Simulation summary

Formula, Space group, Method, Electron band mass [m_0]
orthorhombic Ta₂Se₅, Pmmn, r²SCAN+D3(BJ), 0.64